DFT results

YNi3Ge2 [C2/m, No. 12]
functional: r2SCAN
elongation of the equilibrium shape: 1.01
flatness of the equilibrium shape: 1.05
share of the equilibrium shape on its main form of face: 37 %
mean surface energy of the equilibrium shape: 1.567 J/m²
formation energy of a 5 nm particle: -0.436 eV per atom
sphericity of the equilibrium shape: 0.93

CsYZnTe3 [Cmcm]
functional: r2SCAN+rVV10
elongation of the equilibrium shape: 1.14
flatness of the equilibrium shape: 1.37
share of the equilibrium shape on its main form of face: 42 %
mean surface energy of the equilibrium shape: 0.37 J/m²
formation energy of a 5 nm particle: -1.200 eV per atom
sphericity of the equilibrium shape: 0.88

Sr2MnO4 [I4/mmm]
functional: r2SCAN
elongation of the equilibrium shape: 1
flatness of the equilibrium shape: 1.58
share of the equilibrium shape on its main form of face: 45 %
mean surface energy of the equilibrium shape: 0.946 J/m²
formation energy of a 5 nm particle: -2.667 eV per atom
sphericity of the equilibrium shape: 0.85

Sc5Pd4Si6 [Immm]
functional: r2SCAN
elongation of the equilibrium shape: 1.06
flatness of the equilibrium shape: 1.079
share of the equilibrium shape on its main form of face: 29 %
mean surface energy of the equilibrium shape: 1.60 J/m²
formation energy of a 5 nm particle: -0.782 eV per atom
sphericity of the equilibrium shape: 0.95

Co2Ge3 [C2/c, No. 15]
functional: r2SCAN
elongation of the equilibrium shape: 1.13
flatness of the equilibrium shape: 1.212
share of the equilibrium shape on its main form of face: 26 %
mean surface energy of the equilibrium shape: 1.18 J/m²
formation energy of a 5 nm particle: 0.155 eV per atom
sphericity of the equilibrium shape: 0.93

barium yttrium oxide [Pnma, No. 62]
functional: r2SCAN
elongation of the equilibrium shape: 1.11
flatness of the equilibrium shape: 1.057
share of the equilibrium shape on its main form of face: 22 %
mean surface energy of the equilibrium shape: 1.08 J/m²
formation energy of a 5 nm particle: -3.450 eV per atom
sphericity of the equilibrium shape: 0.93

LaScSi [I4/mmm, No. 139]
functional: r2SCAN
elongation of the equilibrium shape: 1
flatness of the equilibrium shape: 1.65
share of the equilibrium shape on its main form of face: 41 %
mean surface energy of the equilibrium shape: 0.92 J/m²
formation energy of a 5 nm particle: -0.497 eV per atom
sphericity of the equilibrium shape: 0.88

Ti3Si2 [P4/mbm, No. 127]
functional: r2SCAN+rVV10
elongation of the equilibrium shape: 1
flatness of the equilibrium shape: 1.04
share of the equilibrium shape on its main form of face: 48 %
mean surface energy of the equilibrium shape: 2.437 J/m²
formation energy of a 5 nm particle: -0.527 eV per atom
sphericity of the equilibrium shape: 0.96

Nb2BS [P6_3/mmc, No. 194]
functional: r2SCAN+D4
elongation of the equilibrium shape: 1
flatness of the equilibrium shape: 1.32
share of the equilibrium shape on its main form of face: 38 %
mean surface energy of the equilibrium shape: 2.05 J/m²
formation energy of a 5 nm particle: -0.821 eV per atom
sphericity of the equilibrium shape: 0.92

Ca3Cu11 [Immm, No. 71]
functional: r2SCAN+rVV10
elongation of the equilibrium shape: 1.11
flatness of the equilibrium shape: 1.034
share of the equilibrium shape on its main form of face: 37 %
mean surface energy of the equilibrium shape: 1.26 J/m²
formation energy of a 5 nm particle: 0.127 eV per atom
sphericity of the equilibrium shape: 0.96

LaZr4N5 [I4/m, No. 87]
functional: r2SCAN
elongation of the equilibrium shape: 1
flatness of the equilibrium shape: 1.14
share of the equilibrium shape on its main form of face: 50 %
mean surface energy of the equilibrium shape: 1.09 J/m²
formation energy of a 5 nm particle: -1.608 eV per atom
sphericity of the equilibrium shape: 0.83

L12 Zr3Al
functional: r2SCAN
elongation of the equilibrium shape: 1
flatness of the equilibrium shape: 1
share of the equilibrium shape on its main form of face: 30 %
mean surface energy of the equilibrium shape: 1.862 J/m²
formation energy of a 5 nm particle: -0.007 eV per atom
sphericity of the equilibrium shape: 0.97

Ag2SiS3 [P2_1/c, No. 14]
functional: r2SCAN+rVV10
elongation of the equilibrium shape: 1.2
flatness of the equilibrium shape: 1.12
share of the equilibrium shape on its main form of face: 29 %
mean surface energy of the equilibrium shape: 0.452 J/m²
formation energy of a 5 nm particle: -0.379 eV per atom
sphericity of the equilibrium shape: 0.91

Sc5Te3 [P63/mcm]
functional: r2SCAN+rVV10
elongation of the equilibrium shape: 1.07
flatness of the equilibrium shape: 1
share of the equilibrium shape on its main form of face: 41 %
mean surface energy of the equilibrium shape: 0.865 J/m²
formation energy of a 5 nm particle: -0.797 eV per atom
sphericity of the equilibrium shape: 0.94

PuNiGa [P-62m, No. 189]
functional: r2SCAN
elongation of the equilibrium shape: 1.02
flatness of the equilibrium shape: 1
mean surface energy of the equilibrium shape: 1.32 J/m²
formation energy of a 5 nm particle: -0.322 eV per atom

BiScS2 [C2/c]
functional: r2SCAN+rVV10
elongation of the equilibrium shape: 1.04
flatness of the equilibrium shape: 1.017
share of the equilibrium shape on its main form of face: 28 %
mean surface energy of the equilibrium shape: 0.58 J/m²
formation energy of a 5 nm particle: -1.320 eV per atom
sphericity of the equilibrium shape: 0.90

Zn2SnGeP4 [I-4, No. 82]
functional: r2SCAN+rVV10
elongation of the equilibrium shape: 1.05
flatness of the equilibrium shape: 1
share of the equilibrium shape on its main form of face: 24 %
mean surface energy of the equilibrium shape: 1.04 J/m²
formation energy of a 5 nm particle: -0.097 eV per atom
sphericity of the equilibrium shape: 0.97

LaO(O2) [Cmcm]
functional: r2SCAN+rVV10
elongation of the equilibrium shape: 1.13
flatness of the equilibrium shape: 1.82
share of the equilibrium shape on its main form of face: 38 %
mean surface energy of the equilibrium shape: 0.79 J/m²
formation energy of a 5 nm particle: -2.279 eV per atom
sphericity of the equilibrium shape: 0.846

YCuIn [P-62m, No. 189]
functional: r2SCAN+rVV10
elongation of the equilibrium shape: 1
flatness of the equilibrium shape: 1.09
share of the equilibrium shape on its main form of face: 51 %
mean surface energy of the equilibrium shape: 1.46 J/m²
formation energy of a 5 nm particle: -0.274 eV per atom
sphericity of the equilibrium shape: 0.96

Sc2TiIr5B2 [P4/mbm, No. 127]
functional: r2SCAN
elongation of the equilibrium shape: 1
flatness of the equilibrium shape: 1.131
share of the equilibrium shape on its main form of face: 45 %
mean surface energy of the equilibrium shape: 2.42 J/m²
formation energy of a 5 nm particle: -0.717 eV per atom
sphericity of the equilibrium shape: 0.96

scheelite-type gadolinium vanadate
functional: r2SCAN
elongation of the equilibrium shape: 1
flatness of the equilibrium shape: 1.26
share of the equilibrium shape on its main form of face: 30 %
mean surface energy of the equilibrium shape: 0.99 J/m²
formation energy of a 5 nm particle: -3.133 eV per atom
sphericity of the equilibrium shape: 0.942

Zn4MnTe4Se [I-4, No. 82]
functional: r2SCAN+rVV10
elongation of the equilibrium shape: 1.026
flatness of the equilibrium shape: 1
share of the equilibrium shape on its main form of face: 64 %
mean surface energy of the equilibrium shape: 0.47 J/m²
formation energy of a 5 nm particle: -0.470 eV per atom
sphericity of the equilibrium shape: 0.91

HgCd5O6 [C2/m, No. 12]
functional: r2SCAN
elongation of the equilibrium shape: 1.02
flatness of the equilibrium shape: 1.04
mean surface energy of the equilibrium shape: 0.68 J/m²
formation energy of a 5 nm particle: -1.001 eV per atom
sphericity of the equilibrium shape: 0.82

UNiOs2 [P4/mmm, No. 123]
functional: r2SCAN
elongation of the equilibrium shape: 1.02
flatness of the equilibrium shape: 1
share of the equilibrium shape on its main form of face: 37 %
mean surface energy of the equilibrium shape: 2.482 J/m²
formation energy of a 5 nm particle: 0.105 eV per atom
sphericity of the equilibrium shape: 0.97

MgCdSn2As4 [I-4, No. 82]
functional: r2SCAN+rVV10
elongation of the equilibrium shape: 1.03
flatness of the equilibrium shape: 1
share of the equilibrium shape on its main form of face: 34 %
mean surface energy of the equilibrium shape: 0.76 J/m²
formation energy of a 5 nm particle: -0.127 eV per atom
sphericity of the equilibrium shape: 0.96

Zr2InN [P6_3/mmc, No. 194]
functional: r2SCAN
elongation of the equilibrium shape: 1.28
flatness of the equilibrium shape: 1
share of the equilibrium shape on its main form of face: 48.2 %
mean surface energy of the equilibrium shape: 1.61 J/m²
formation energy of a 5 nm particle: -0.998 eV per atom
sphericity of the equilibrium shape: 0.93

Zr2O [P312]
functional: r2SCAN
elongation of the equilibrium shape: 1
flatness of the equilibrium shape: 1.06
share of the equilibrium shape on its main form of face: 40 %
mean surface energy of the equilibrium shape: 1.758 J/m²
formation energy of a 5 nm particle: -1.733 eV per atom
sphericity of the equilibrium shape: 0.94

Hf3Cu2Ga3 [Cmcm]
functional: r2SCAN
elongation of the equilibrium shape: 1.07
flatness of the equilibrium shape: 1.06
share of the equilibrium shape on its main form of face: 22 %
mean surface energy of the equilibrium shape: 1.877 J/m²
formation energy of a 5 nm particle: -0.230 eV per atom
sphericity of the equilibrium shape: 0.96

UPd2Ge2 [I4/mmm, No. 139]
functional: r2SCAN
elongation of the equilibrium shape: 1
flatness of the equilibrium shape: 1.26
share of the equilibrium shape on its main form of face: 43 %
mean surface energy of the equilibrium shape: 1.148 J/m²
formation energy of a 5 nm particle: -0.428 eV per atom
sphericity of the equilibrium shape: 0.93

CsIrP [P4/nmm, No. 129]
functional: vdW-DF3-opt2
elongation of the equilibrium shape: 1
flatness of the equilibrium shape: 3.83
share of the equilibrium shape on its main form of face: 63 %
mean surface energy of the equilibrium shape: 0.28 J/m²
formation energy of a 5 nm particle: -0.461 eV per atom
sphericity of the equilibrium shape: 0.70

arsenopyrite-type RuSbTe [P2_1/c, No. 14]
functional: r2SCAN+rVV10
elongation of the equilibrium shape: 1.03
flatness of the equilibrium shape: 1.082
share of the equilibrium shape on its main form of face: 24 %
mean surface energy of the equilibrium shape: 1.30 J/m²
formation energy of a 5 nm particle: -0.142 eV per atom
sphericity of the equilibrium shape: 0.93

Sc2AsSe [P6_3/mmc, No. 194]
functional: r2SCAN
elongation of the equilibrium shape: 1.26
flatness of the equilibrium shape: 1
share of the equilibrium shape on its main form of face: 51 %
mean surface energy of the equilibrium shape: 1.004 J/m²
formation energy of a 5 nm particle: -1.602 eV per atom
sphericity of the equilibrium shape: 0.94